Simulation summary

Task: estimate the r²SCAN result for Cr_Fe in H₄FeO₂Br₂ in #12 (1 out of 5) (remark: doubtful: the run may have ended in a false, metastable or unconverged electronic or spin state).
Answer: net spin moment of the cell 19.98 μB

Q: What does PBEsol+D3 give for V_As⁰ (next to 3 Al and 1 Ga) in Al₃GaPAs₃ in #156 (32-atom host supercell) (remark: doubtful: the moment doesn't fit the electron count, so bands are partly filled on this k-mesh)?
A: The net spin moment of the cell is 0.665 μB and the largest spin moment on one atom is 0.050 μB.

Q: What does optB86b-vdW give for N_O (site 2 of 3) in Sn₃CdMg₂O₆ in #1 (1 out of 12)?
A: The net spin moment of the cell is 0.957 μB and the largest spin moment on one atom is 0.197 μB.

Task: estimate the PBEsol result for W_Si in 2H-SiC in #186 (1 out of 36).
Answer: net spin moment of the cell 2 μB and largest spin moment on one atom 0.769 μB